α-cristobalite SiO$_2$ cut along the (101) plane and hydroxylated to 4.9 Q³ Si–OH groups per nm², etch step (*O)3SiBr + HF(g) → (*O)3SiF + HBr(g) (HF replacing Br), computational cell spanning 1.63 nm² in the surface plane by HSE06-D3(BJ)//r2SCAN+rVV10 (remark: not checked against measurements) → E$_{ads}$ of the reactant (negative if bound) -0.52 eV, E(separated products) − E(separated reactants) -0.43 eV, relative energy of the adsorbed product state (separated reactants = 0) -0.76 eV, desorption energy of the gas-phase product 0.33 eV
hydrogen-terminated Si(111) surface with one H atom bonded to each topmost Si, reaction Si-H* + AlMe2(OiPr) → Si-AlMe(OiPr)* + CH4 (ligand exchange on a hydrogen-ended surface), calculated in a cell of 1.15 square nanometers by HSE06-D3(BJ)//r2SCAN+rVV10 with a CCSD(T) cluster correction (remark: not checked against measurements) → E$_{ads}$ before reaction (negative = bound) -0.57 eV, E(separated products) − E(separated reactants) -0.76 eV, relative energy of the adsorbed product state before desorption (separated reactants = 0) -0.93 eV, desorption energy of the gas-phase product 0.16 eV